Calculated properties

PBEsol0 predicts that ZnHg2SeTe2 (space group Imm2) (at 3 gigapascals) has a calculated Eg^dir of 1.015 eV. PET-MAD-S 1.6 (machine-learned potential) gives LaCsSTe (space group R3m) a formation energy from the elements of -2.01 eV atom⁻¹. r²SCAN predicts that Ag4CaBi2 (space group R-3m) has a lowest optical phonon frequency at Γ (imaginary shown as negative) of 35.56 1/cm. N12 gives La2AsTe (space group P4/mmm) (fixed La2AsSe cell) a lowest optical phonon frequency at Γ (imaginary shown as negative) of 66.51 1/cm. HSEsol predicts that RaGa2Br6 (radium gallium bromide) (space group R3) has a calculated band gap of 4.13 eV. HSE06 gives CsSbSe2 (space group R3m) a calculated Eg^dir of 1.587 eV. HISS gives ZrTa2C (zirconium tantalum carbide) (space group Cmmm) (biaxial ε∥ = +1%, (001) plane) a calculated band gap of 0.00 eV. r²SCAN+SOC predicts that GaAl2Ge (gallium aluminum germanide) (space group R3m) has an atomic volume of 18.8 Å3/atom. r²SCAN gives intermetallic Ti3Mo3IrAl (space group R3) a D_calc of 8.759 g cm⁻³, an average nearest-neighbor distance of 2.528 angstrom, a length of lattice vector a of 7.031 angstrom, a unit-cell parameter c of 8.644 angstrom and an average distance from the Ir site to its 12 nearest neighbors of 2.776 angstrom. PBEsol gives intermetallic Zn3Al (space group Pm-3m) an e-ph coupling constant of 0.491 and an electron mean free path at 300 K of 14.44 nm. r²SCAN predicts that TiRu5Al4 (space group P4/mmm) has an atomic volume of 13.5 Å3/atom. DD-RSH-CAM gives ScGaAl2N4 (scandium gallium aluminum nitride) (space group Pm) (under biaxial strain of -1.5% in the (100) plane, other dimensions fixed) a calculated band gap of 5.05 eV.